## tetragonal CaRuBN [P4/nmm, #129]
r²SCAN results
resistivity times mean free path along worst axis: 239 ×10⁻¹⁶ Ω m²
spin polarisation of current: 14 %

## tetragonal NdRu₂P₂ [I4/mmm, #139]
r²SCAN results
permittivity at 633 nm (ε1): 5.5
permittivity at 633 nm (ε2): 11

## cubic TiCoRhZn [F4̄3m, #216]
r²SCAN results
electrons per atom (filled shells, Zn 3d): 9.9
band centre from the Fermi level (filled shells, Zn 3d): -7.11 eV

## monoclinic Mg₈PdZn₂ [C2/m, #12]
r²SCAN results
mean Bader charge (Mg): 1.38 e
mean Bader charge (Pd): -4.39 e
mean Bader charge (Zn): -3.32 e